Crystal; Space group; Case; Method; Remark; Result
manganese gold phosphide (MnAuP); P-62m, No. 189; at the lattice parameters of MnNiP; rev-vdW-DF2; -; "near-Fermi-level density of states (DOS, window half-width ≈ 0.2 eV) 0.496 states/eV per atom; spin polarisation in the vicinity of the Fermi level -62.15 %; largest single-site spin moment (m_max) 1.379 μB"
niobium nitride (Nb4N); Pm-3m, No. 221; -; revTPSS; -; near-Fermi-level density of states (DOS, window half-width ≈ 0.2 eV) 0.942 states/eV per atom
RuIr; P4/mmm; +2.25% biaxial strain in the (001) plane, other dimensions held; PW91; -; "near-Fermi-level density of states (DOS, window half-width ≈ 0.2 eV) 1.035 states/eV per atom; Fermi velocity averaged over the Fermi surface 6.296 10⁵ m/s; strain energy per atom 31.26 meV per atom; mean biaxial stress (tension positive) 15.13 GPa"
hcp Ag; -; -; PBE+rVV10L; -; "near-Fermi-level density of states (DOS, window half-width ≈ 0.2 eV) 0.290 states/eV per atom; Fermi velocity averaged over the Fermi surface 13.16 10⁵ m/s"
Ni2Ge; P63/mmc; -; TPSS; -; near-Fermi-level density of states (DOS, window half-width ≈ 0.2 eV) 0.607 states/eV per atom
δ2-MoN; -; +1% equibiaxial strain in (0001); DFT-PBEsol; -; "near-Fermi-level density of states (DOS, window half-width ≈ 0.2 eV) 0.469 states/eV per atom; Fermi velocity averaged over the Fermi surface 6.993 10⁵ m/s; strain energy per atom 4.035 meV per atom; mean biaxial stress (tension positive) 6.722 GPa"
Pt4SiGe3; Pm; -; WC; -; near-Fermi-level density of states (DOS, window half-width ≈ 0.2 eV) 0.252 states/eV per atom
Na-Cd compound NaCd; Pmmn, No. 59; uniaxial strain ∥ [100]: -2.4%; DFT-PBEsol; -; "near-Fermi-level density of states (DOS, window half-width ≈ 0.2 eV) 0.381 states/eV per atom; strain energy per atom 2.637 meV per atom; uniaxial tensile stress (negative in compression) -0.943 GPa"
VNbCN; P3m1, No. 156; -; WC; -; "near-Fermi-level density of states (DOS, window half-width ≈ 0.2 eV) 0.672 states/eV per atom; Fermi velocity averaged over the Fermi surface 2.732 10⁵ m/s"
ZrTiSi4; Amm2; +1.2% biaxial strain in the (001) plane; DFT (r2SCAN); -; near-Fermi-level density of states (DOS, window half-width ≈ 0.2 eV) 0.221 states/eV per atom
PbSiCSn; Pmm2; -2% uniaxial strain along [010]; rev-vdW-DF2; -; "near-Fermi-level density of states (DOS, window half-width ≈ 0.2 eV) 0.262 states/eV per atom; Fermi velocity averaged over the Fermi surface 9.047 10⁵ m/s; uniaxial tensile stress (negative in compression) -1.920 GPa"
W2Si3C5; I-4m2, No. 119; -3% equibiaxial strain in (001); r²SCAN+rVV10; doubtful: the average over energy may be far from the value at the Fermi level itself, and can even change the other way; near-Fermi-level density of states (DOS, window half-width ≈ 0.2 eV) 0.379 states/eV per atom